Computed values

TASK gives the magnesium indium aluminum oxide MgInAlO4 (No. 160) (+2% uniaxial strain along [0001], other dimensions held) a calculated band gap of 4.27 eV. DFT-r2SCAN gives Hf2N2S (No. 194) a calculated band gap of 1.20 eV.